Crystal & Symmetry & System & Method & Remark & Result \\
\hline
Sr$_{2}$Mg$_{4}$BiSb$_{3}$ & No. 38 & - & r2SCAN & doubtful & mean electron mass 0.31 m_e \\
CrAg$_{3}$S$_{4}$ & No. 215 & - & PBEsol+SOC & - & density of states within about 0.2 eV of the Fermi level 0.515 states/eV per atom; largest spin moment on one atom 1.366 μB; largest orbital moment on one atom, in size 0.027 μB \\
Mg$_{5}$ZnTe$_{6}$ & No. 162 & uniaxial strain ε = -1% along [0001] & HSE06 & - & lowest optical phonon at the zone centre (negative if imaginary) 53.08 cm⁻¹ \\
Ru$_{3}$PtAl$_{4}$ & No. 47 & at the lattice parameters of Ru$_{3}$NiAl$_{4}$ & BLYP & - & density of states within about 0.2 eV of the Fermi level 0.481 states/eV per atom \\
La$_{2}$PtPdP$_{2}$ & No. 187 & (0001)-plane biaxial strain: +2%, cell clamped out of plane & PBEsol & - & calculated band gap 0.00 eV \\
LiBeBi & No. 186 & - & r2SCAN & - & density 6.748 g/cm³; mean distance to the nearest neighbour 2.625 Å; lattice constant a 4.280 Å; lattice constant c 6.979 Å; mean distance from the Be site to its 10 nearest neighbours 2.899 Å \\
Ti$_{4}$RhAg & No. 123 & - & MACE-MPA-0 (machine-learned potential) & - & bulk modulus 141 GPa \\
Na$_{2}$TlNbO$_{4}$ & No. 121 & -3% (001) biaxial strain & GAM & - & energy relative to the unstrained cell 3.581 meV/atom; mean in-plane stress, positive in tension -1.067 GPa \\
ordered Si$_{0.4375}$Ge$_{0.5625}$ & No. 156 & uniaxial strain ε = +0.8% along [0001] & HSE06 & - & volume 21.7 Å³/atom \\
ordered CdS$_{0.2}$Se$_{0.4}$Te$_{0.4}$ & No. 160 & - & PBEsol & - & density of states within about 0.2 eV of the Fermi level 0.235 states/eV per atom \\
GdCuO$_{2}$ & No. 194 & at 4.5 gigapascals & PET-OMat-S (machine-learned potential) & without LO-TO splitting & top optical phonon 730 cm-1 \\
NbCoSi & No. 216 & at the lattice parameters of VCoSi & EV93 & - & largest spin moment on one atom 0.000 μB \\